DFT results

compound	symmetry	case	theory	n-type conductivity mass at 300 K and a doping level of 10²⁰ cm⁻³ [m_0]	hole conductivity effective mass m*c (p = 10²⁰ cm⁻³, T = 300 K) [m_0]
CoGa₃	P4₂/mnm, tetragonal	temperature: 300, doping: 20	r2SCAN with spin-orbit coupling	0.44	0.49